Crystal & Space group & System & Method & Remark & Result \\
\hline
H-occupied O vacancy in amorphous In-Ga oxide with In:Ga = 2:1 & - & charge state 0, H bonded to Ga (1.59 Å) and In (2.16 Å), closest O 2.31 Å away from H & r2SCAN & a learned potential made the glass & Bader net charge on hydrogen -0.46 e \\
hexagonal Ru & P6$_{3}$/mmc & (0001) cleavage with H occupying interstitial sites on the fracture plane, H on the relaxed fracture surface, cleaved across a 2.13 Å interplanar gap, 31.58 H atoms/nm² in the plane (2 per primitive planar cell), neutral supercell & r2SCAN & - & partial charge on hydrogen from Bader analysis -0.24 e; shortest hydrogen-ruthenium distance 1.875 Å; signed perpendicular distance Δz of H above the outermost atom of the host 1.04 Å \\
TaN & P-62m & H trapped at a vacancy of Ta, the lowest of the inequivalent Ta sites, H next to 3 Ta and 6 N & r2SCAN & - & partial charge on hydrogen from Bader analysis -0.45 e; QTAIM atomic basin volume of H 4.7 Å^3 \\
H_O (one H on an O site) in amorphous In-Ga-Zn oxide with In:Ga:Zn = 1:4:1 & - & 0 charge state, H–Ga bond lengths 1.65 Å and 1.88 Å, shortest H···O distance 2.63 Å & r2SCAN & a learned potential made the glass & Bader net charge on hydrogen -0.43 e \\
cubic Au & Fm-3m & hydrogen interstitial (H$_{i}$), competing low-energy geometry, H–Au coordination number 3, d(H–nearest ideal Au site) = 1.73 Å & r2SCAN & - & partial charge on hydrogen from Bader analysis 0.00 e; QTAIM atomic basin volume of H 2.8 Å^3 \\
orthorhombic Ni$_{2}$Si & Pnma & H bound to the Si vacancy, H in 5-fold Ni coordination & r2SCAN & - & partial charge on hydrogen from Bader analysis -0.19 e; QTAIM atomic basin volume of H 3.6 Å^3 \\
H-occupied O vacancy in amorphous Ga-Zn oxide with Ga:Zn = 1:5 & - & 0 charge state, H–Zn bond lengths 1.60 Å and 1.70 Å, shortest H···O distance 2.72 Å & r2SCAN & a learned potential made the glass & Bader net charge on hydrogen -0.40 e \\
hydrogen interstitial (H_i) in a-InGaZnO$_{4}$ quenched at a rate of 3 K/ps & - & charge state 0, H bonded to Zn (1.69 Å) and Ga (2.10 Å), closest O 2.20 Å away from H & r2SCAN & a learned potential made the glass & Bader net charge on hydrogen -0.14 e \\
a-In-Ga-Zn-O (In:Ga:Zn = 2:1:2) containing an H_i defect & - & q = 0, H–Zn = 1.70 Å, nearest O at 2.32 Å from H & r2SCAN & a learned potential made the glass & Bader net charge on hydrogen -0.09 e \\
H_O defect, a single H in place of O, in a-Ga$_{2}$O$_{3}$ & - & q = 0, H–Ga = 1.58 Å, nearest O at 2.79 Å from H & r2SCAN & a learned potential made the glass & Bader net charge on hydrogen -0.38 e \\
an extra H atom in amorphous Pd80Si20 & - & in one cell, at the most stable site, with nearby atoms Pd 1.75, Pd 1.90, Pd 2.04, Pd 2.19, Pd 2.23 Å away & r2SCAN & a learned potential made the glass & H net atomic charge (Bader partitioning) -0.09 e; est. partial vol. of H 2.6 Å^3; maximum host-atom displacement (Pd atom) 0.08 Å \\
H_O (one H on an O site) in amorphous In-Ga-Zn oxide with In:Ga:Zn = 4:2:3 & - & charge state 0, H bonded to Zn (1.58 Å) and Ga (1.79 Å), closest O 2.39 Å away from H & r2SCAN & a learned potential made the glass & Bader net charge on hydrogen -0.44 e \\
hydrogen interstitial (H_i) in amorphous Ga-Zn oxide with Ga:Zn = 1:2 & - & q = 0, H–Zn = 1.81 Å, nearest O at 2.17 Å from H & r2SCAN & a learned potential made the glass & Bader net charge on hydrogen -0.12 e \\
cubic VC & Fm-3m & hydrogen interstitial (H$_{i}$), lowest-energy site, H coordinated by 1 C & r2SCAN & run without spin, though r2SCAN would give the crystal moments & partial charge on hydrogen from Bader analysis -0.11 e; QTAIM atomic basin volume of H 2.3 Å^3 \\
hexagonal SiC & P6$_{3}$mc & interstitial hydrogen atom at a (0001) single Shockley fault (1SSF) with (3,1) stacking, 4H, Zhdanov sequence towards the Si face, q = +1 & r2SCAN (VASP) & a relaxation didn't converge & q$_{Bader}$(H) at the lowest-energy site in or beside the fault 0.0 e; closest hydrogen–carbon contact at the energetically preferred site in or adjoining the fault 1.114 Å; Bader charge of H far from the fault 0.0 e; smallest hydrogen–carbon separation well away from the fault 1.114 Å \\
additional H atom in a-TiSi & - & single-cell value, site of lowest energy, neighbors Ti (1.84 Å), Ti (1.90 Å), Ti (1.94 Å), Ti (1.96 Å) & r2SCAN & a learned potential made the glass & H net atomic charge (Bader partitioning) -0.66 e; est. partial vol. of H 1.6 Å^3; maximum host-atom displacement (Si atom) 0.07 Å \\